Zn₂Mg₅La (Immm) by r2SCAN -> elastic stiffness C11 52.7 GPa, elastic stiffness C12 36.7 GPa, elastic stiffness C13 45.8 GPa, elastic stiffness C22 91.3 GPa, elastic stiffness C23 17.6 GPa, elastic stiffness C33 84.7 GPa
ErFe4Ge2 (P42/mnm) by r2SCAN -> principal EFG component Vzz at the Fe site 0.70 ×10²¹ V/m², Fe-site field-gradient asymmetry parameter 0.87, principal EFG component Vzz at the Ge site -1.62 ×10²¹ V/m², Ge-site field-gradient asymmetry parameter 0.11, modulus of the germanium nuclear quadrupole coupling e²Qq/h 7.66 MHz, position of the highest-frequency peak in the germanium NQR spectrum 1.28 MHz
Ga₂In₂Ba (I4/mmm) by r2SCAN -> shortest Ga–Ga distance 2.55 angstrom, minimum In–Ga interatomic distance 2.85 angstrom, minimum Ba–Ga interatomic distance 3.62 angstrom
CdRb₂CsF₆ (P1̄) by r2SCAN -> minimum Cd–F interatomic distance 2.13 angstrom, minimum Cs–F interatomic distance 2.78 angstrom, minimum Rb–F interatomic distance 2.80 angstrom